First-principles data

| Crystal | Symmetry | System | Functional | Result |
|---|---|---|---|---|
| Mo2WTaP4 | Amm2 | - | DFT-r2SCAN | cell length a 3.253 Å; b 6.438 Å; c-axis lattice parameter 11.29 Å |
| Sr3P4 | P1 | - | DFT-r2SCAN | cell length a 5.859 Å; b 7.742 Å; c-axis lattice parameter 9.192 Å |
| AlGa5Sb6 | P1 | substitutional Mg on the Ga site (site 5 of 5), 1 in 10 | DFT-PBE | cell length a 4.406 Å; b 7.616 Å; c-axis lattice parameter 11.71 Å; average of the 4 shortest interatomic distances from the doping site 2.768 Å; relative change in volume per atom 0.703 % |
| GeSi2N4 | Cc | substitutional Ga on the Ge site, 1 in 4 | DFT-PBEsol | cell length a 6.541 Å; b 9.363 Å; c-axis lattice parameter 5.692 Å; average of the 4 shortest interatomic distances from the doping site 1.889 Å; relative change in volume per atom 0.754 % |